Calculated properties

transition-state theory on r2SCAN+rVV10 predicts that the reaction [C4H9S]* + HfCl4 → Cl* + [C4H9S]HfCl3* at a full inhibitor layer of butanethiol (bound by BuSH → C4H9S* + ½ H2; 5.9 per nm²), less one molecule per cell, on bare Mo(110) (1.54 nm² cell, gas at 10 Pa) (remark: not checked against measurements; from a constrained structure, not a true saddle; the separated products may be too high; the top may be a constrained point on the way into the layer; with estimated vibrations) has a base-10 logarithm of the per-site net rate in s⁻¹ at 150 °C, assuming no competing reactions of -16.9, a base-10 logarithm of the per-site net rate in s⁻¹ at 250 °C, assuming no competing reactions of -13.6 and a base-10 logarithm of the per-site net rate in s⁻¹ at 350 °C, assuming no competing reactions of -11.4.